Simulation summary

| compound | symmetry | theory | result |
|---|---|---|---|
| titanium tungsten oxide (Ti3WO8) | P2 | r2SCAN | mean distance from W to its 6 nearest neighbours 1.980 Å; mean distance from Ti to its 6 nearest neighbours 1.993 Å |
| C4N4NbTa6W | Fmm2 | r2SCAN | mean distance from W to its 6 nearest neighbours 2.233 Å |
| niobium molybdenum tungsten selenide (Nb2MoWSe8) | Pmm2 | r2SCAN+D3(BJ) | mean distance from W to its 6 nearest neighbours 2.544 Å |
| iridium tungsten oxide (Ir3WO8) | Immm | r2SCAN | mean distance from W to its 6 nearest neighbours 1.950 Å |
| magnesium tungsten selenide (MgWSe4) | P2/c | r2SCAN | mean distance from W to its 6 nearest neighbours 2.515 Å |
| tungsten indium oxide (WInO4) | P21/c | r2SCAN | mean distance from W to its 6 nearest neighbours 1.967 Å |
| Ta2MoWS8 | Pmm2 | r2SCAN+D3(BJ) | mean distance from W to its 6 nearest neighbours 2.418 Å |